Computed values

formula  system  theory  remark  result
gaseous FeCpMe(CO)2  name: dicarbonyl(cyclopentadienyl)(methyl)iron  r2SCAN-D4//ωB97X-D3(BJ)  not checked against measurements  vertical ionization energy 7.69 eV; adiabatic ionization energy 7.52 eV; anion vertical detachment energy 0.95 eV
gaseous Mn(SiH3)(CO)4  name: tetracarbonyl(silyl)manganese  ωB97M-V//ωB97X-D3(BJ)  not checked against measurements  vertical ionization energy 8.59 eV; adiabatic ionization energy (the cation is rearranged) 7.49 eV; anion vertical detachment energy 2.77 eV
gaseous Hf(NMe2)3(SMe)  name: tris(dimethylamido)(methanethiolato)hafnium  PBE0-D3(BJ)//ωB97X-D3(BJ)  not checked against measurements  vertical ionization energy 7.42 eV; adiabatic ionization energy 7.04 eV
gaseous S(NEtMe)2  name: bis(ethylmethylamido)sulfur  PBE0-D3(BJ)//ωB97X-D3(BJ)  not checked against measurements  vertical ionization energy 7.80 eV; adiabatic ionization energy 6.93 eV